When a neutral vacancy on the P sublattice in α-RuP4 in P21/c (4e site (0.22, 0.19, 0.75), under P-rich conditions) is calculated with r2SCAN, the E_form is 3.05 eV.
We ran r2SCAN on Ba3Sn2O7 (001) in I4/mmm (O-terminated, with Ba beneath) and found that its outward displacement of the outermost O atoms relative to the slab centre is -0.02 Å.
We ran r²SCAN with HSE06 band edges on F vacancy in ScRhF6 in R-3 (in the growth that favours it most) and found that its formation energy (charge +1, Fermi level at VBM) is 0.36 eV, its formation energy (charge 0, Fermi level at VBM) is 1.99 eV and its formation energy (charge -1, Fermi level at VBM) is 5.67 eV.
When Rb2UO4 (001) in I4/mmm (Rb-terminated, with O beneath, from the bulk band edges) is calculated with r2SCAN, the E_vac − E_VBM is 3.72 eV.
When Hf-site Ba paired with Hf-site Sn in monoclinic HfO2 is calculated with HSE06, the E_b (energy cost of separating the pair) for Ba_{Hf}^- + Sn_{Hf}^0 ⇌ (Ba_{Hf}–Sn_{Hf})^- is 0.55 eV and the E_b (energy cost of separating the pair) for Ba_{Hf}^2- + Sn_{Hf}^0 ⇌ (Ba_{Hf}–Sn_{Hf})^2- is 0.35 eV.
We ran HSE06 on the (110) surface of double perovskite Ba2MgWO6 in Fm-3m (ending in 2 O over Ba2MgWO2, from the bulk band edges) and found that its CBM depth below vacuum is 2.60 eV.
We ran HSE06 on Cu2SiO3 (051) in Imm2 (CuO-terminated, with a half-occupied layer of O and Si beneath, from the bulk band edges) and found that its CBM depth below vacuum is 3.98 eV.
We ran r²SCAN with HSE06 band edges on Zn vacancy in BaZnTe2O7 in Ama2 and found that its unpaired electron number in the q = -1 state is 1 and its unpaired electron number in the q = -2 state is 0.00.
We ran r2SCAN on Ba6Ge5N2 (011) in Pmmn (terminated by a half-occupied layer of Ba, with Ge beneath) and found that its E_vac − E_F is 2.71 eV.
When VF5 (001) in Pnma (F-terminated, with F and 2 F beneath, from the bulk band edges) is calculated with r²SCAN+rVV10, the CBM depth below vacuum is 7.31 eV.
When a Mg antisite on the Ga site in MgGa4O7 in C2/c (on the 8f position with (x, y, z) = (0.12, 0.44, 0.71)) is calculated with HSE06, the (+/0) CTL above the VBM is 0.90 eV, the (+/0) CTL below the CBM is 3.60 eV, the (0/−) CTL above the VBM is 1.08 eV and the (0/−) CTL below the CBM is 3.43 eV.
We ran r²SCAN+rVV10 with HSE06 band edges on S vacancy in RbSbS2 in P-1 (site 2i at 0.33 0.98 0.37) (remark: further charges may be stable) and found that its (2+/+) CTL above the VBM is 0.86 eV, its (2+/+) CTL below the CBM is 1.83 eV, its (+/0) CTL above the VBM is 1.01 eV and its (+/0) CTL below the CBM is 1.68 eV.